With HSE06, we obtain for the point defect Si<sub>P</sub> (next to 1 Al, 1 Ga and 2 In) in In<sub>3</sub>Ga<sub>3</sub>Al<sub>2</sub>P<sub>8</sub> (Pmm2) (1 in 16) a calculated largest gap near E<sub>F</sub> of 1.469 eV and a calculated energy gap between occupied and unoccupied states of 0.000 eV.

Calculations on the point defect In<sub>Ga</sub> (next to 2 As, 1 P and 1 Sb) in Ga<sub>6</sub>PAs<sub>3</sub>Sb<sub>2</sub> (C2) (1 in 24) with DD-RSH-CAM yield a calculated largest gap near E<sub>F</sub> of 0.902 eV and a calculated energy gap between occupied and unoccupied states of 0.902 eV.